r2SCAN with independent particles and G0W0's gap, at 589 nm run on Mg₂BeP₂ (P6₃/mmc, #194) finished: birefringence Δn at 589 nm for a photon energy below the direct gap = 0.135, refractive index at 589 nm (for photon energies below the direct gap) = 2.71
DFT-HSE06 run on Cs₅SnAs₂P (Pnma, #62) finished: theoretical lowest direct bandgap = 1.51 eV, theoretical band-gap energy (incl. SOC) = 1.41 eV